Formula	Theory	Remark	Phonon heat capacity C_v(500 K) in the harmonic approximation [kJ/(kg K)]	Phonon heat capacity C_v(600 K) in the harmonic approximation [kJ/(kg K)]
NiTaB glass (atomic ratio Ni:Ta:B = 50:20:30)	r²SCAN	a learned potential made the glass	0.337	0.344